Computed values

In experiments on Ti2MgO5 (pseudobrookite, Cmcm), the band gap is 3.4 eV.
Q: What does r2SCAN+U give for Ti2MgO5 (C2/m) (treated as non-magnetic)?
A: The calculated E_g is 2.93 eV.